First-principles data

β-Ga2O3 [C2/m], Be on Ga's site next to Ti on Ga's site, charge 0, on the Ga site with 4 O at 1.84 to 1.87 Å and the Ga site with 6 O at 1.94 to 2.08 Å, atom: Be with 4 O at 1.61 to 1.87 Å, part of the defect by PBEsol ΔSCF on r²SCAN geometries (remark: such values missed their lab check, which had only other elements) => core-level Be 1s binding-energy shift (relative to Be on Ga's site at charge -1) 0.58 eV
c-BN, Be–O defect pair ($\mathrm{Be_{B}}$–$\mathrm{O_{N}}$), charge 0, atom: Be with 3 N at 1.63 Å and 1 O at 1.70 Å, part of the defect by r²SCAN ΔSCF (remark: such values missed their lab check, which had only other elements) => core-level Be 1s binding-energy shift (relative to Be on B's site at charge -1) 1.57 eV
zinc-blende GaAs [F-43m], Be on Ga's site next to S on As's site, charge 0, atom: Be with 1 S at 2.29 Å and 3 As at 2.30 Å, part of the defect by HSE06 ΔSCF on r²SCAN geometries (remark: such values missed their lab check, which had only other elements; one k-point can split like atoms by about 0.3 eV) => core-level Be 1s binding-energy shift (relative to Be on Ga's site at charge -1) 0.86 eV
wurtzite GaN, Be–P defect pair ($\mathrm{Be_{Ga}}$–$\mathrm{P_{N}}$), charge -1, atom: Be with 3 N at 1.78 to 1.79 Å and 1 P at 2.08 Å, part of the defect by r²SCAN ΔSCF (remark: such values missed their lab check, which had only other elements) => core-level Be 1s binding-energy shift (relative to Be on Ga's site at charge -1) -0.56 eV
cubic diamond (C), Be–Sn defect pair ($\mathrm{Be_{C}}$–$\mathrm{Sn_{C}}$), charge 0, atom: Be with 6 C at 1.66 to 1.89 Å and 1 Sn at 2.06 Å, part of the defect by r²SCAN ΔSCF (remark: such values missed their lab check, which had only other elements; one k-point can split like atoms by about 0.3 eV) => core-level Be 1s binding-energy shift (relative to Be on C's site at charge -2) 7.13 eV